First-principles data

cubic LiPtGa2 in Fm-3m, no. 225 by SCAN → computed bandgap energy 0.00 eV
SrSbSe2Br, sheet by DFT-HSE06 → computed bandgap energy 0.00 eV